| crystal | system | method | remark | change in adsorption energy from the clean surface (positive if weaker) [eV] |
|---|---|---|---|---|
| Mo(N(CH3)2)4 adsorbed on Mo(321) precovered with 10.8 NH per nm² | surface cell area 1.67 nm² | rev-vdW-DF2 | this method missed its lab check on clean surfaces; an adsorbed state may be short-lived; it binds differently on the clean surface | 3.65 |